Simulation summary

B3LYP predicts that thortveitite-type Sc2Ge2O7 has a computed band gap of 6.62 eV. r2SCAN gives intermetallic TiNb2CoCu6 in P4mm, No. 99 a ΔEf of 0.05 eV/atom.